Calculated properties

| Formula | Symmetry | System | Theory | Remark | Result |
|---|---|---|---|---|---|
| Y6In5Ga | Cmmm | (100) surface, 7.8 Å film | r2SCAN+D3(BJ)-ATM+SOC | doubtful: it includes the strain energy of another functional's geometry | surface energy per unit area 1.11 J m⁻² |
| Ba₂Sr₂S₃O | I4/mmm, no. 139 | - | DSH | - | calculated electronic band gap 4.08 eV |